Formula  System  Theory  Remark  Result
hydroxylated monoclinic ZrO2(-111), with 4.5 bridging OH per nm²  reaction O-H* + ZrBr4 → O-ZrBr3* + HBr (first ligand exchange), 1.33 nm² cell  transition-state theory on ωB97M-V//r2SCAN+rVV10  r2SCAN+rVV10 missed its lab check on barriers; the products lie above the transition state  log10 k (s⁻¹) for barrier crossing from the adsorbed state, 100 °C 0.2; log10 k (s⁻¹) for barrier crossing from the adsorbed state, 200 °C 2.7; log10 k (s⁻¹) for barrier crossing from the adsorbed state, 300 °C 4.3; log10 k (s⁻¹) for barrier crossing from the adsorbed state, 400 °C 5.5
β-Si3N4(0001) with 6.0 NH2 and 6.0 NH per nm²  reaction N-H* + CoCp(CO)2 → N-Co(CO)2* + CpH (first ligand exchange), 1.50 nm² cell  transition-state theory on rev-vdW-DF2//r2SCAN+rVV10  r2SCAN+rVV10 missed its lab check on barriers  log10 k (s⁻¹) for barrier crossing from the adsorbed state, 100 °C -13.3; log10 k (s⁻¹) for barrier crossing from the adsorbed state, 200 °C -7.9; log10 k (s⁻¹) for barrier crossing from the adsorbed state, 300 °C -4.3; log10 k (s⁻¹) for barrier crossing from the adsorbed state, 400 °C -1.8
α-cristobalite SiO₂(101) surface with 4.9 single silanol groups/nm²  reaction O-Si(SiCl3)(OH)2* + H2O → O-Si(OH)3* + SiHCl3 (co-reactant's ligand exchange; following O-H* + Si2Cl6 → O-Si(SiCl3)Cl2* + HCl and then O-Si(SiCl3)Cl2* + H2O → O-Si(SiCl3)Cl(OH)* + HCl and then O-Si(SiCl3)Cl(OH)* + H2O → O-Si(SiCl3)(OH)2* + HCl; the grafted Si is bonded to one O of the surface; SiCl3 = trichlorosilyl), lateral cell size 1.63 nm²  transition-state theory on HSE06-D3(BJ)//r2SCAN+rVV10 with a CCSD(T) cluster correction  r2SCAN+rVV10 missed its lab check on barriers; a higher saddle may lie on the way  log10 k for the surface reaction of the adsorbed reactant (k in s⁻¹, 300 °C) 0.3; log10 k for the surface reaction of the adsorbed reactant (k in s⁻¹, 400 °C) 1.9
Ta(110) with 0.8 F per nm² on its terrace  etch step *Ta + *F → TaF(g) (the Ta is an adatom, and takes F from the terrace), 1.23 nm² cell  transition-state theory on RPBE//r2SCAN+rVV10  not checked against measurements; a higher saddle may lie on the way; the products lie above the transition state  log10(k [s⁻¹]) of the activated step at 25 °C 0.4; log10(k [s⁻¹]) of the activated step at 250 °C 5.9; log10(k [s⁻¹]) of the activated step at 600 °C 8.8
otherwise clean GaAs(110), strained by +1.5% in its plane  reaction H* + H* → H2(g) (recombinative desorption) at two bonded surface atoms (Ga-H and As-H), 1.39 nm² cell  transition-state theory on ωB97M-V//r2SCAN+rVV10  r2SCAN+rVV10 missed its lab check on barriers; a higher saddle may lie on the way  common logarithm of the reaction rate constant over the barrier (s⁻¹) at T = 400 °C 1.2; common logarithm of the reaction rate constant over the barrier (s⁻¹) at T = 550 °C 3.4; common logarithm of the reaction rate constant over the barrier (s⁻¹) at T = 700 °C 4.9
NH₂/H-terminated Si(100)-(2×1) (one of each per dimer, all NH₂ on the same side of the dimer row)  reaction N-H* + Sn(NMe2)4 → N-Sn(NMe2)3* + HNMe2 (first ligand exchange), lateral cell size 1.18 nm²  transition-state theory on rev-vdW-DF2//r2SCAN+rVV10  r2SCAN+rVV10 missed its lab check on barriers  log10 k for the surface reaction of the adsorbed reactant (k in s⁻¹, 100 °C) 7.4; log10 k for the surface reaction of the adsorbed reactant (k in s⁻¹, 200 °C) 8.5; log10 k for the surface reaction of the adsorbed reactant (k in s⁻¹, 300 °C) 9.2; log10 k for the surface reaction of the adsorbed reactant (k in s⁻¹, 400 °C) 9.7
Si0.5Ge0.5(100), with OH on each dimer's Si and H on its Ge, on alternate sides of the row  etch step (*GeH)(*Si)2Si(OH) + HF(g) + HF(g) → (*Si)2SiF(OH) + *GeH2 + HF(g) (HF breaking the Si-Ge dimer bond, with a second HF as the proton's relay), at the Si that starts bonded to O at 1.66, Si at 2.35, Si at 2.36 and Ge at 2.47 Å, whose 2.47 Å bond breaks, 1.22 nm² cell  transition-state theory on RPBE//r2SCAN+rVV10  r2SCAN+rVV10 missed its lab check on barriers; a higher saddle may lie on the way; one random arrangement of the alloy  log₁₀ of the surface reaction rate constant k (s⁻¹) from the adsorbed state at 25 °C -9.2; log₁₀ of the surface reaction rate constant k (s⁻¹) from the adsorbed state at 250 °C 0.2; log₁₀ of the surface reaction rate constant k (s⁻¹) from the adsorbed state at 600 °C 5.2
Ru(10-10) with a terrace F density of 1.1 per nm²  etch step *RuO2F + *F → RuO2F2(g) (the Ru is an adatom, and takes F from the terrace), A = 0.92 nm² per surface cell  transition-state theory on rev-vdW-DF2//r2SCAN+rVV10  not checked against measurements; a higher saddle may lie on the way; its electronic state is in doubt; r2SCAN+rVV10's magnetism here may be an artefact; the initial surface has a lower form; the products lie above the transition state  log10(k [s⁻¹]) of the activated step at 25 °C -9.6; log10(k [s⁻¹]) of the activated step at 250 °C -0.1; log10(k [s⁻¹]) of the activated step at 600 °C 4.9